Calculated properties

We ran DFT-r2SCAN on Ti2V2C3N (11-20) (space group R-3m, rhombohedral) (7.4 Å thick film) and found that its work function Φ is 3.83 eV. We ran DFT-r2SCAN on Zr3S (010) (space group Cmcm, orthorhombic) (15.0 Å thick film) and found that its work function Φ is 3.81 eV. When the (100) surface of Nb2MoGa2 (space group P4/mbm) (10.1 Å film) is calculated with DFT-HSE06, the work function Φ is 4.27 eV. We ran DFT-PBEsol on Sc4Ru3Co (100) (space group I4/mmm, tetragonal) (11.1 Å thick film) and found that its work function Φ is 4.11 eV. We ran DFT-PBEsol on TiCu2Al (10-10) (space group P6_3/mmc, hexagonal) (7.1 Å thick film) and found that its work function Φ is 4.10 eV. We ran DFT-r2SCAN on LaBiTe (100) (space group Pnma, orthorhombic) (8.0 Å thick film) and found that its work function Φ is 4.55 eV. When La2IrRhB2N2 (001) (space group P-4m2, tetragonal) (15.0 Å thick film) is calculated with MGGAC, the work function Φ is 1.68 eV. We ran DFT-r2SCAN on Co2NiCu (100) (space group I-4m2, tetragonal) (7.0 Å thick film) and found that its work function Φ is 4.61 eV. When a (100) surface slab of CaZnGa3 (t ≈ 8 Å, outermost Ca atoms replaced with Eu) is calculated with DFT-r2SCAN, the work function Φ is 3.86 eV. When a (0001) surface slab of Cr2Mn (approximately 12 Å thick, {111} in cubic notation, with vanadium replacing the outermost chromium) is calculated with DFT-r2SCAN, the work function Φ is 3.50 eV. We ran DFT-r2SCAN on a (110) film of Pt2Ag3 (about 9 Å thick ({210} on the underlying cubic axes)) and found that its work function Φ is 4.68 eV. We ran WC on Sn2SiGe2 (010) (space group C2/m, monoclinic) (7.6 Å thick film) and found that its work function Φ is 4.33 eV. We ran DFT-r2SCAN on Zr4CoAg (110) (space group P4/mmm, tetragonal) (6.8 Å thick film) (remark: doubtful) and found that its work function Φ is 3.79 eV. We ran optB88-vdW on beta-osmium tetraphosphide (001) (space group P-1, triclinic) (4.7 Å thick film) and found that its work function Φ is 5.10 eV. When La2FeCoCGe2 (010) (space group Cm, monoclinic) (4.0 Å thick film) is calculated with DFT-PBEsol, the work function Φ is 3.45 eV. We ran DFT-HSE06 on Sr3BiS4 (100) (space group I4/mmm, tetragonal) (9.0 Å thick film) (remark: doubtful) and found that its work function Φ is 2.57 eV.